First-principles data

r2SCAN predicts that an In atom (bonded to 5 O; to 6 O without the defect; 2.48 Å from the defect) at interstitial H (charge -1; as a hydroxyl; nearest metals Zn at 2.3 Å, Ga at 2.3 Å, In at 2.5 Å, Ga at 2.8 Å and In at 2.8 Å) in melt-quenched amorphous InGaZnO4 (quench rate 3 K/ps) (remark: not checked against measurements; a learned potential made the glass; it may ionize in a larger cell; metals trap two of the electrons, and in HSE06 such forms are almost never as stable as charge +1; without the cell's charged background, about 0.2 eV higher per unit of positive charge; with the core hole its sign may differ) has an In 1s binding energy shift in the initial-state approximation, relative to the In mean in the pristine film of 0.22 eV and an initial-state In 1s core-level shift (CLS) from the same atom's binding energy in the pristine structure of 0.38 eV.